ordered V₂Al₀.₅Ga₂.₅ (space group P1) by DFT (LDA) (remark: doubtful: it includes the strain energy of another functional's geometry) → energy of mixing from V2Al3 and V2Ga3 in the C2/m structure -5.416 meV/atom